{"formula": "Sc2GeSe4", "sg": "Fd-3m", "case": "electrons", "xc": "HSE06 with spin–orbit coupling", "Seebeck coefficient (1e+18 cm⁻³ doping, 900 K) [uV/K]": -566, "Seebeck coefficient (1e+19 cm⁻³ doping, 900 K) [uV/K]": -565, "Seebeck coefficient (1e+20 cm⁻³ doping, 900 K) [uV/K]": -370, "Seebeck coefficient (1e+21 cm⁻³ doping, 900 K) [uV/K]": -177}